Computed values

- Cd4ZnSSe4 (No. 44), +1.5% shear deformation between [100] and [010]: optB88-vdW computed bandgap 0.55 eV
- AlCd2AuSe4 (No. 121), at the lattice parameters of AgCd2AlSe4: PET-MAD-S 1.6 (machine-learned potential) lowest zone-center optical phonon frequency (negative if imaginary) -38.42 cm⁻¹
- MoHfSi (No. 46): DFT-r2SCAN ρ(300 K) 50.2 μΩ-cm
- Al3In2Sb5 (No. 44): DFT-PBEsol hole effective mass m_h* harmonically averaged over directions 0.111 m_0, Hill shear modulus 25.50 GPa, polycrystalline Young's modulus (Hill) 65.23 GPa, polycrystalline Poisson's ratio ν (Hill average) 0.279, empirically estimated Vickers hardness 3.851 GPa
- Ge2STe (Cm), +1% biaxial strain in the (001) plane, other dimensions held: mTASK computed minimum direct band gap 0.939 eV
- Cu2NiSr (No. 166): mBEEF formation energy -0.07 eV/atom
- CsKLi4LaAcAs4 (Cm): DFT (LDA) (remark: doubtful: it includes the strain energy of another functional's geometry) formation energy -0.92 eV/atom
- Na4SSe (No. 166): DFT (LDA) computed minimum direct band gap 1.969 eV
- Mg2Zn2SnPbO8 (C2/m): DFT-PBEsol (remark: doubtful) hole effective mass m_h* harmonically averaged over directions 1.214 m_0
- Pd5Ta (No. 65), biaxial ε_∥ = +1.6%, (010) plane: rev-vdW-DF2 D(E) averaged from about 0.2 eV below to about 0.2 eV above E_F 0.536 states/eV per atom
- Mg2LiInS4 (I-42m): r2SCAN+D4 average volume per atom 22.5 A^3/atom
- Au2HfSc (No. 139), at the lattice parameters of ScHfIr2: DFT-HSE06 computed bandgap 0.00 eV